First-principles data

Cd4S3Se (C2/m), Br_S (site 2 of 2), site fraction 1/12; DFT-PBEsol; energy of substitution -0.52 eV
CdAg2GeS4 (Pmn21), Br_S (site 2 of 3), site fraction 1/16; SevenNet-0 (machine-learned potential); energy of substitution -0.27 eV
pyrite-type SiN2, Cl_N, site fraction 1/16; AM05 (remark: doubtful: it includes the strain energy of another functional's geometry); energy of substitution 6.76 eV
SnPb6S7 (Immm), As_S (site 4 of 4), site fraction 1/14; DFT-HSE06 (remark: doubtful: it includes the strain energy of another functional's geometry); energy of substitution 1.37 eV
Sr3ZnPtO6 (R-3c), Cd substituting for Zn, 1 in 4; r2SCAN+rVV10; energy of substitution 0.53 eV
Cu2ZnSiS2Te2 (Fmm2), I substituting for Te, 1 in 8; DFT-HSE06; energy of substitution 1.33 eV
Hf3S5Te (P3m1), I_S (site 3 of 5), site fraction 1/20; rVV10; energy of substitution 0.97 eV
ilmenite-type zinc metastannate, Fe_Zn, site fraction 1/8; DFT-r2SCAN (remark: doubtful); energy of substitution 0.77 eV
Ga2Cu2SeTe3 (C2), Pb_Ga, site fraction 1/8; MS-B86bl (remark: doubtful: it includes the strain energy of another functional's geometry); energy of substitution 1.09 eV
chalcopyrite magnesium silicon phosphide (I-42d), Ag_Mg, site fraction 1/10; DFT-HSE06 (remark: doubtful: it includes the strain energy of another functional's geometry); energy of substitution 2.40 eV
Sc2AuAg3 (P4mm), Mg substituting for Sc (next to 9 Ag and 1 Au), 1 in 8; DFT-HSE06; energy of substitution 0.78 eV
RhV6Si (Pm-3), Sn_Si, site fraction 1/4; DFT-r2SCAN; energy of substitution 1.72 eV
Hf2BaO5 (C2/m), H_O (site 5 of 8), site fraction 1/30; DFT-PBEsol; energy of substitution 5.31 eV
Al5Ga3P8 (Amm2), Zn_Ga (site 2 of 2), site fraction 1/6; DFT-r2SCAN; energy of substitution 1.22 eV
tetradymite-type Sb2SeTe2 (R-3m), In_Sb, site fraction 1/14; rVV10; energy of substitution -0.32 eV
CoTiSi (P-62m), Ni_Co, site fraction 1/9; r2SCAN+rVV10; energy of substitution -0.24 eV
MoW4O12 (I4/mmm), vanadium substituting for tungsten, site fraction 1/8; vdW-DF2 (remark: doubtful: it includes the strain energy of another functional's geometry); energy of substitution -1.23 eV
shcherbinaite (vanadium pentoxide), H_O (1-fold site), site fraction 1/20; DFT-r2SCAN (remark: doubtful: the cell isn't fully relaxed); energy of substitution 3.15 eV
RbAlPH (P63mc), Si substituting for P, 1 in 18; BEEF-vdW (remark: doubtful: it includes the strain energy of another functional's geometry); energy of substitution 2.41 eV
AgPdZr (P4/nmm), vanadium substituting for zirconium, site fraction 1/8; r2SCAN+SOC; energy of substitution 1.09 eV
AlIn2Sc3N6 (P-3m1), P_N (site 3 of 3), site fraction 1/18; rSCAN (remark: doubtful: it includes the strain energy of another functional's geometry); energy of substitution 2.50 eV
AlIn7P2As6 (Pmm2), Sb_P (next to 4 In), site fraction 1/4; DFT-HSE06 (remark: doubtful: it includes the strain energy of another functional's geometry); energy of substitution 0.54 eV
Nb6TaC3N4 (Cm), F_N (site 4 of 4), site fraction 1/12; DFT-r2SCAN; energy of substitution -0.85 eV
Sc3CP (Cmcm), F_C, site fraction 1/6; PET-MAD-S 1.6 (machine-learned potential); energy of substitution -3.55 eV